Calculated properties

[r2SCAN meta-GGA] tetragonal Mg3InGaSn3Sb8 (111) surface (space group P-4) (remark: may be polar): surface energy σ = 0.54 J/m^2
[r2SCAN+rVV10] CuInGe2N4 (space group I-4), (103) surface: surface energy σ = 2.15 J/m^2
[r2SCAN meta-GGA] orthorhombic Hf2V2WO12 (hafnium vanadium tungsten oxide) (space group Pbcn), (100) surface: surface energy σ = 0.65 J/m^2
[r2SCAN+U] hexagonal CuRhO2 (copper rhodium oxide) (space group P63/mmc), (20-23) surface: surface energy σ = 1.54 J/m^2